Calculated properties

the reaction Hf(MeCp)2(CH3)* → Hf(MeCp)(CH3)* + (MeCp)* on Hf/N-terminated HfN(100)
functional: rev-vdW-DF2
remark: DFT didn't follow the whole path
transition-state Hf–C bond length for the bond being broken: 3.05 Å
magnitude of the imaginary vibrational wavenumber at the saddle point, slab kept rigid: 67 cm-1
net Bader charge on the adsorbate in the activated complex: -0.96 e
zero-point energy correction to the forward activation energy: -0.16 eV